## bond scission of adsorbed RuH(PF₃) that gives Ru(PF₃)* and H* on ruthenium (0001)
rev-vdW-DF2 results
remark: this method missed its lab check; a bond is so stretched that an adsorbate may be little more than its pieces; a ligand is bound by another atom than usual
activation energy (E_a) relative to the adsorbed reactant state: 0.17 eV

## bond scission of adsorbed SiHF that gives SiH* and F* on molybdenum (321)
optB88-vdW//rev-vdW-DF2 results
remark: the same calculation in rev-vdW-DF2 missed its lab check
activation energy (E_a) relative to the adsorbed reactant state: 0.41 eV

## reaction Ti(Cp)* → Ti(cyclo[CCHCHCHCH])* + H* on Si/Ti-terminated C54-TiSi2(131) (axes a < b < c)
r2SCAN+rVV10//rev-vdW-DF2 results
remark: the same calculation in rev-vdW-DF2 missed its lab check
activation energy (E_a) relative to the adsorbed reactant state: 1.05 eV

## *SiF₃N(CH₃)₂ → *SiF₂N(CH₃)₂ + *F on NiSi₂(111) (Si-terminated)
r2SCAN+rVV10//rev-vdW-DF2 results
remark: the same calculation in rev-vdW-DF2 missed its lab check; DFT didn't follow the whole path
activation energy (E_a) relative to the adsorbed reactant state: 0.49 eV
E_TS relative to the gas-phase reactant: -0.05 eV

## dissociation of adsorbed COH into adsorbed CO and an adsorbed H atom on Si-terminated PtSi(011) (axes b < a < c)
r2SCAN+rVV10//rev-vdW-DF2 results
remark: the same calculation in rev-vdW-DF2 missed its lab check; the surface itself rearranges
activation energy (E_a) relative to the adsorbed reactant state: 0.65 eV

## bond scission of adsorbed CH₂OH that gives HCHO* and H* on rhodium (111)
optB88-vdW//rev-vdW-DF2 results
remark: the same calculation in rev-vdW-DF2 missed its lab check
activation energy (E_a) relative to the adsorbed reactant state: 0.75 eV

## the reaction SiH3OC(CH3)(CHC(CH3)(O))* → SiH2OC(CH3)(CHC(CH3)(O))* + H* on Si-terminated CoSi2(111)
optB88-vdW//rev-vdW-DF2 results
remark: the same calculation in rev-vdW-DF2 missed its lab check; a lower, chelated state may have been missed; the saddle is mainly another motion than the bond's breaking
activation energy (E_a) relative to the adsorbed reactant state: 0.32 eV

## *CHOH → *HCO + *H on the Al/Rh-terminated RhAl(110) facet
rev-vdW-DF2 results
remark: this method missed its lab check
activation energy (E_a) relative to the adsorbed reactant state: 0.35 eV

## reaction Co(Cp)* → Co* + (Cp)* on Co(0001)
rev-vdW-DF2 results
remark: this method missed its lab check; the saddle has no imaginary mode on a rigid slab
activation energy (E_a) relative to the adsorbed reactant state: 0.52 eV

## *Hf(NH)I → *Hf(NH) + *I on the Hf/N-terminated HfN(100) facet
optB88-vdW//rev-vdW-DF2 results
remark: the same calculation in rev-vdW-DF2 missed its lab check; the program warned about an electronic state; close to its periodic image, so may depend on the cell's size
activation energy (E_a) relative to the adsorbed reactant state: 0.73 eV

## reaction Al(CH3CH(CH2)CH3)* → Al* + CH3CH(CH2)CH3* on Al/Sc-terminated Al3Sc(111) precovered with 13.8 Al per nm², 1.16 nm² cell
r2SCAN+rVV10//rev-vdW-DF2 results
remark: the same calculation in rev-vdW-DF2 missed its lab check on clean surfaces' barriers
activation energy (E_a) relative to the adsorbed reactant state: 1.03 eV
reverse activation energy relative to the separately adsorbed products: 0.56 eV
ΔΔE_TS (covered − clean, each vs. gas phase): 0.08 eV

## *CH₂CCHCCH → *CHCCHCCH + *H on RuAl(100) (Al-terminated)
optB88-vdW//rev-vdW-DF2 results
remark: the same calculation in rev-vdW-DF2 missed its lab check
activation energy (E_a) relative to the adsorbed reactant state: 0.98 eV
E_TS relative to the gas-phase reactant: -1.92 eV